Simulation summary

Crystal  Space group  Case  Method  Remark  Result
Ti(N(CH3)2)2Cl2 adsorbed on Si-terminated C54-TiSi2(111) precovered with 5.1 I per nm²  -  slab cell with a surface area of 1.36 nm²  optB88-vdW//rev-vdW-DF2  the same calculation in rev-vdW-DF2 missed its lab check on clean surfaces; it binds differently on the clean surface  change in adsorption energy from the clean surface (positive if weaker) 0.98 eV
amorphous In-Ga-Zn-O (In:Ga:Zn = 1:3:6)  -  O atom (neighbours Zn at 1.93 Å (which has 4 O), Zn at 1.95 Å (4 O), Zn at 1.98 Å (3 O), Zn at 2.17 Å (5 O); 3.12 Å from the defect) at interstitial H (charge -1; as H on metal; nearest metals Zn at 1.6 Å, In at 2.2 Å, Zn at 2.6 Å, Ga at 2.7 Å and Ga at 3.1 Å)  LAK ΔSCF on r²SCAN geometries  not checked against measurements; a learned potential made the glass; usually not the lowest form at this charge; includes a lasting rearrangement of the glass; without the cell's charged background, about 0.2 eV higher per unit of positive charge  core-level O 1s binding-energy shift (relative to its element's mean in the defect-free film) -0.16 eV
wurtzite gallium mononitride  -  Mn on the Ga site neighboring a H interstitial, M$_{tot}$ = 4 μ_B at q = +1, M$_{tot}$ = 5 μ_B at q = 0  HISS  such values missed their lab check  emission width at 0 K (electron capture at charge +1) 0.51 eV
monoclinic hafnium(IV) oxide  -  Lu on the Hf site neighboring Ta on the Hf site, charge +1, spin 1/2, about C1 symmetry, nucleus: O with 2 Hf at 2.14 to 2.16 Å and 1 Lu at 2.33 Å, with the most spin  DD-PBE0 on HSE06 geometries  -  isotropic ¹⁷O hyperfine coupling a -41.5 MHz; axial ¹⁷O hyperfine coupling b (A∥ = a + 2b) -117 MHz; quadrupole coupling eQVzz/h of ¹⁷O -14.0 MHz; net spin on the atom (in its Voronoi cell) 0.783 electrons
dissociation of adsorbed CH$_{3}$OH into adsorbed CH$_{3}$O and H on Ru(0001) with 1.3 preadsorbed Cp ligands per nm²  -  slab cell with a surface area of 1.59 nm²  harmonic transition-state theory on rev-vdW-DF2  this method missed its lab check on clean surfaces' barriers  log10 of the forward rate constant in s⁻¹ (200 °C) 8.5; log10 of the forward rate constant in s⁻¹ (300 °C) 9.3; log10 of the forward rate constant in s⁻¹ (400 °C) 9.8; log10 of the backward rate constant in s⁻¹ (300 °C, per site at unit coverages) 3.1
Si(111):Br with one Br per top Si  -  etch step F(g) → F (on the site's own Si), with none of the surface's bonds parted (the first reaction of F• near the Si-Si back bond of (*Si)3SiBr), 1.15 nm² slab cell  r²SCAN+rVV10  its electronic state is in doubt; the etchant has already bound at the start; the saddle may be that of another motion  Si-F distance at the transition state (a bond that the reaction forms) 2.03 Å; lower bound on the transition state's imaginary frequency 220 cm-1
β-ZrF4(-111)  -  reaction Zr(Me2amd)2* + 2 F* → Zr vacancy + ZrF2(Me2amd)2(g) (Me2amd = N,N'-dimethylacetamidinate) at a top Zr atom (originally bonded to 6 F), 1.80 nm² cell  ωB97M-V//r²SCAN+rVV10  not checked against measurements  desorption energy of the etch product 2.65 eV
hexagonal lanthanum sesquioxide  P$\bar{3}$m1  Hf on the La site neighboring a H interstitial, charge 0, on the O site with 4 La at 2.37 to 2.45 Å, atom: O with 1 Hf at 2.18 Å and 4 La at 2.67 to 2.79 Å, 2.2 Å from the defect  HSE06 ΔSCF on r²SCAN geometries  such values missed their lab check  core-level O 1s binding-energy shift (relative to the same site in the perfect crystal) 0.48 eV; core-level O 1s binding-energy shift (relative to the mean over O's sites in the perfect crystal) 0.21 eV
(Zn, Mo)-codoped t-ZrO$_{2}$ (P42/nmc) with dopants on 6.25% and 6.25% of cation sites, respectively  -  zero external stress, random alloy modelled by one Zr$_{28}$Zn$_{2}$Mo$_{2}$O$_{64}$ SQS  r²SCAN  not checked against measurements; the tetragonal cell is distorted, and is tetragonal only on average  shortest edge of the pseudocubic cell 5.090 Å; middle edge of the pseudocubic cell 5.108 Å; longest edge of the pseudocubic cell 5.236 Å
O vacancy near the SiO$_{2}$ interface on the polar faces of 4H-SiC (model 4)  -  3.3 Å into the amorphous SiO2 from interface 1, the Si face, (0001), of 4H-SiC against SiO2, total charge 0, reaction: Si-Si + a free H atom → Si• + H-Si, or a bridge of H  r²SCAN  one path at one site in one model; may include a change elsewhere in the stack; a doubtful saddle; no saddle lies above both ends; not checked against measurements  energy of the transition state relative to the neutral site alone and a free H atom -0.08 eV
Ta(CH3O)5 adsorbed on N-terminated ε-TaN(10-11)  -  -  optB88-vdW//rev-vdW-DF2  the same calculation in rev-vdW-DF2 missed its lab check on binding energies; some starts fell apart, so it may be short-lived  harmonic free energy of adsorption at 10 Pa (200 °C) -2.98 eV; harmonic free energy of adsorption at 10 Pa (300 °C) -2.61 eV; harmonic free energy of adsorption at 10 Pa (400 °C) -2.24 eV
ZrCl$_{4}$/α-Al$_{2}$O$_{3}$(1$\bar{1}$02) adsorption system, bare surface  -  adsorbed as the whole molecule, 0.82 per square nanometre  HSE06-D3//r²SCAN+rVV10  not checked against measurements  adsorption energy (negative if bound) -4.00 eV
missing N atom near the interface of an Al$_{2}$SiO$_{5}$ film on GaN(0001)  -  0.8 Å into the GaN from interface 2, the N face, (000-1), of GaN against Al2SiO5, at a site bonded to 3 Ga + 1 Si, Fermi level at the VBM of GaN, against N2 molecules  HSE06  one site in one model; includes a wider rearrangement of the stack; not checked against measurements  formation energy (charge +3) -1.73 eV; formation energy (charge +2) -0.93 eV; formation energy (charge +1) -0.22 eV; formation energy (charge 0) 3.26 eV
clean (111) surface of rhodium  -  band of the rock of CH3 bonded to Al and Rh (the higher in wavenumber of 2 such; one mode per cell) at the reacting site before the step Cl* + AlMe2* → AlMe2Cl (earlier: AlMe2Cl monomer dissociates at its bond to Cl), 1.0 nm² per periodic cell  rev-vdW-DF2  such values missed their lab check in r2SCAN+rVV10  harmonic wavenumber 708 cm-1
w-aluminium nitride  -  O on the N site neighboring Zr on the Al site, charge -1, spin 1/2, about Cs symmetry, nucleus: O with 3 Al at 1.78 to 1.96 Å and 1 Zr at 2.11 Å, part of the defect, 2.11 Å from the atom with the most spin  r²SCAN on HSE06 geometries  the sign means little, as η is near 1  quadrupole coupling eQVzz/h of ¹⁷O -2.46 MHz
polar orthorhombic (Pca21) HfO2 with Sn on 6.25% of the cation sites  -  (001) film at 0% biaxial strain, one quasi-random Hf30Sn2O64 cell, lowest unconstrained path found for polarization reversal in 32 formula units  LDA  not checked against measurements  switching barrier 38.4 meV per formula unit
zircon-type hafnium(IV) silicate  -  Co on the Hf site, charge -3, spin 1, about C2v symmetry, nucleus: Si with 4 O at 1.60 to 1.64 Å, 3.48 Å from the atom with the most spin, mean of 2 alike  r²SCAN on HSE06 geometries  -  net spin on the atom (in its Voronoi cell) 0.001 electrons
alpha-quartz silicon(IV) oxide  -  Mg on the Si site neighboring an O vacancy defect, M$_{tot}$ = 1 μ_B at q = +1, M$_{tot}$ = 0 μ_B at q = 0  HISS  the carrier changes its orbital on the way; from an extrapolated curve; such barriers missed their lab check, and real ones can be far lower  classical capture barrier from the configuration-coordinate curves (hole capture at charge 0) 0.06 eV
aqueous-phase oxidation of SiH$_{2}$-Si at its Si-Si bond (edge site, H-passivated Si10 cluster, (100) model) by H$_{2}$O$_{2}$ with HF  -  one-step oxidation mechanism, with 3 additional explicit waters, etchant as a preformed complex at 1 M  LC-ωPBE-D3(BJ)/SMD//B3LYP-D4  this method missed its lab check  Gibbs energy barrier at 25 °C (largest rise from the reactants or any minimum reached first) 142.2 kJ/mol; log10 of the Eyring rate per bond in s⁻¹ (25 °C, 1 mol/L of preassociated etchant) -12.1
non-crystalline InGaZnO$_{4}$ formed by cooling at 3 kelvin per picosecond  -  O atom (bonded to 2 Ga and 1 Zn; 2.50 Å from the defect) at an O vacancy holding one H (charge -1; as H on metal; the missing O was bonded to 3 Ga; nearest metals Ga at 1.7 Å, Ga at 2.0 Å, Ga at 2.2 Å, Ga at 3.0 Å and Zn at 3.3 Å)  LAK on r²SCAN geometries  such values missed their lab check; a learned potential made the glass; metals trap two of the electrons, and in HSE06 such forms are almost never as stable as charge +1  quadrupole coupling C_Q of ¹⁷O 4.59 MHz
reaction of [Ge(OH)$_{6}$]²⁻ with C$_{4}$H$_{6}$O$_{5}$ in water to give [Ge(C$_{4}$H$_{3}$O$_{5}$)(OH)$_{3}$]²⁻ plus 3 H$_{2}$O  -  ligand, in any protonation state: L-malate  PBE0-D3(BJ)/SMD//B3LYP-D4 with no outer waters  not checked against measurements, and ωB97M-V/SMD's mean absolute error on binding constants is 9.3 log units  log10 of the equilibrium constant at 25 °C 27.0
MFM capacitor at V = 0 (film: Pca21 Hf$_{0.5}$Zr$_{0.5}$O$_{2}$ (001), both electrodes: W (110))  -  8 cation planes thick, ordered alloy, bcc W strained to the oxide's in-plane lattice, abrupt single-domain model, P relative to fluorite (cubic), top W electrode with its interface plane replaced by Mo, P away from the top interface  LDA on r²SCAN+rVV10 geometries  not checked against measurements  shift of the top interface's electron barrier from the unmodified interface's 0.06 eV
dissociation of adsorbed SiHCl$_{3}$ into adsorbed SiHCl$_{2}$ and Cl on the F-covered, Si-terminated NbSi$_{2}$(10$\bar{1}$2) surface (11.7 F nm⁻²)  -  slab cell with a surface area of 1.53 nm²  harmonic transition-state theory on RPBE//rev-vdW-DF2  the layer has a lower arrangement that the search missed; the barrier may be too high, as the path starts above the reactants' lowest state; the surface itself rearranges; counts from the reactant's rearranged layer; the top may be too high, as its layer is in a higher form than the reactant's; may include a further rebuilding of the surface  log10 of the reaction probability per collision from the gas (300 °C, if the layer doesn't block it) -24.1
interstitial O near the orthorhombic Hf$_{0.5}$Zr$_{0.5}$O$_{2}$(100)/amorphous Al$_{2}$O$_{3}$ interface  -  0.6 Å into the orthorhombic Hf0.5Zr0.5O2 from interface 1, bonded to 1 Al + 1 Hf + 1 O + 1 Zr at charge +2, bonded to 1 Al + 1 Hf + 1 Zr at charge -2  r²SCAN  one site in one model; shallow levels aren't counted; the defect moves or rebonds away from this site  stable charge with the Fermi level at the VBM of orthorhombic Hf0.5Zr0.5O2 2 e; stable charge with the Fermi level at the CBM of orthorhombic Hf0.5Zr0.5O2 -2 e